transition-state theory on rev-vdW-DF2//r²SCAN+rVV10 gives the reaction O-H* + Ru(EtCp)(NC4H4) → O-Ru(EtCp)* + pyrrole (Ru(EtCp)(NC4H4) = (ethylcyclopentadienyl)(pyrrolyl)ruthenium) at a full inhibitor layer of (dimethylamino)trimethylsilane (bound by SiMe3(NMe2) + H* → SiC3H9* + C2H7N; 0.7 per nm²) on methylated amorphous SiO2 (a model of SiOCH), with 2.8 Si-CH3 and 1.4 OH per nm² (1.45 nm² cell, gas at 10 Pa) (remark: not checked against measurements; from a constrained structure, not a true saddle; one patch of a glass that a learned potential made; the slab may have a lower form; the true top may be higher; with estimated vibrations) a log10 of the net turnover frequency in s⁻¹ at 150 °C, neglecting competing reactions of -14.6, a log10 of the net turnover frequency in s⁻¹ at 250 °C, neglecting competing reactions of -11.2 and a log10 of the net turnover frequency in s⁻¹ at 350 °C, neglecting competing reactions of -8.9.
transition-state theory on HSE06-D3(BJ)//r²SCAN+rVV10 gives the reaction [C4H9S]* + Hf(MeCp)2Me(OMe) → Me* + [C4H9S]Hf(MeCp)2(OMe) (Hf(MeCp)2Me(OMe) = methoxo(methyl)bis(methylcyclopentadienyl)hafnium) at a full inhibitor layer of butanethiol (bound by BuSH + OH* → C4H9S* + H2O; 3.3 per nm²), less one molecule per cell, on OH-terminated amorphous HfO₂ (6.7 OH nm⁻²) (surface cell area 1.19 nm², p = 10 Pa) (remark: not checked against measurements; one patch of a glass that a learned potential made; with estimated vibrations) a log10 of the net turnover frequency in s⁻¹ at 150 °C, neglecting competing reactions of -16.4, a log10 of the net turnover frequency in s⁻¹ at 250 °C, neglecting competing reactions of -12.5 and a log10 of the net turnover frequency in s⁻¹ at 350 °C, neglecting competing reactions of -9.9.
transition-state theory on HSE06-D3(BJ)//r²SCAN+rVV10 gives the reaction O-H* + WCl5 → O-WCl4* + HCl on OH-terminated amorphous Al₂O₃ (7.2 OH nm⁻²) (surface cell area 1.11 nm², p = 10 Pa) (remark: r2SCAN+rVV10 missed its lab check on sticking probabilities; a lower path may exist; includes a surface proton's move; one patch of a glass that a learned potential made; the adsorbed molecule has a nearly broken bond; the slab has a lower form; with estimated vibrations) a log10 of the net turnover frequency in s⁻¹ at 150 °C, neglecting competing reactions of 3.0, a log10 of the net turnover frequency in s⁻¹ at 250 °C, neglecting competing reactions of 4.0, a log10 of the net turnover frequency in s⁻¹ at 350 °C, neglecting competing reactions of 4.0 and a log10 of the net turnover frequency in s⁻¹ at 450 °C, neglecting competing reactions of 4.0.
transition-state theory on ωB97M-V//r²SCAN+rVV10 gives the reaction Mo(cht)(CO)3 → Mo(cht)(CO)2* + CO (Mo(cht)(CO)3 = tricarbonyl(cycloheptatriene)molybdenum) on β-Si₃N₄(0001) with 6.0 × 10¹⁴ cm⁻² OH and 6.0 × 10¹⁴ cm⁻² NH (surface cell area 1.50 nm², p = 10 Pa) (remark: r2SCAN+rVV10 missed its lab check on sticking probabilities; a higher saddle may lie on the way; the slab has a lower form) a log10 of the net turnover frequency in s⁻¹ at 150 °C, neglecting competing reactions of -9.7, a log10 of the net turnover frequency in s⁻¹ at 250 °C, neglecting competing reactions of -8.2, a log10 of the net turnover frequency in s⁻¹ at 350 °C, neglecting competing reactions of -7.1 and a log10 of the net turnover frequency in s⁻¹ at 450 °C, neglecting competing reactions of -6.3.
transition-state theory on optB88-vdW//r²SCAN+rVV10 gives the reaction Mo(PhEt)2 → C16H19Mo* + H* (by C-H scission; Mo(PhEt)2 = bis(ethylbenzene)molybdenum) at a full inhibitor layer of butylphosphonic acid (bound by BuPO3H2 → PC4H10O3* + ½ H2; 5.4 per nm²) on clean W(110) (surface cell area 1.48 nm², p = 10 Pa) (remark: not checked against measurements; from a constrained structure, not a true saddle; the final products' energy is unknown; with estimated vibrations) a log10 of the net turnover frequency in s⁻¹ at 150 °C, neglecting competing reactions of -77.6, a log10 of the net turnover frequency in s⁻¹ at 250 °C, neglecting competing reactions of -63.3 and a log10 of the net turnover frequency in s⁻¹ at 350 °C, neglecting competing reactions of -53.6.
transition-state theory on rev-vdW-DF2//r²SCAN+rVV10 gives the reaction Hf(MeCp)2Me(OMe) → Hf(MeCp)2(OMe)* + Me* (Hf(MeCp)2Me(OMe) = methoxo(methyl)bis(methylcyclopentadienyl)hafnium) at a full inhibitor layer of trimethoxy(propyl)silane (bound by Si(nPr)(OMe)3 → SiC6H15O3* + ½ H2; 1.9 per nm²) on clean Ru(0001) (surface cell area 1.57 nm², p = 10 Pa) (remark: not checked against measurements; a product has no bond to the surface, and might desorb; an unconfirmed saddle; the product can fall back, so it assumes a further step that takes 1 s; with estimated vibrations) a log10 of the net turnover frequency in s⁻¹ at 150 °C, neglecting competing reactions of -23.1, a log10 of the net turnover frequency in s⁻¹ at 250 °C, neglecting competing reactions of -20.8 and a log10 of the net turnover frequency in s⁻¹ at 350 °C, neglecting competing reactions of -20.3.